Computed values

* wurtzite AlN (space group P63mc), Hf on Al's site next to a vacancy of N, charge 0, spin 1, about Cs symmetry, nucleus: Al with 4 N at 1.89 to 1.93 Å, 4.82 Å from the atom with the most spin: r2SCAN on HSE06 geometries aluminum-27 nuclear quadrupole coupling eQV_zz/h 3.89 MHz, net spin within the atom's Voronoi cell 0.008 electrons
* alpha-Al2O3 (space group R-3c), C on O's site next to Si on Al's site, charge 0, spin 1/2, about C1 symmetry, nucleus: Al with 5 O at 1.88 to 2.02 Å and 1 C at 1.92 Å, 1.92 Å from the atom with the most spin: r2SCAN on HSE06 geometries aluminum-27 nuclear quadrupole coupling eQV_zz/h -12.9 MHz, net spin within the atom's Voronoi cell 0.010 electrons